Sr₂HfNbO₆ (strontium hafnium niobium oxide) (P4/mmm), pressure: 9 GPa | SCAN | density of states within about 0.2 eV of the Fermi energy 0.210 states/eV per atom
GeSiN₂O (P2₁), -1.5% (010) biaxial strain | PBEsol | maximum first-shell bond length around silicon 1.732 Å | lattice strain perpendicular to the (010) planes 0.280 %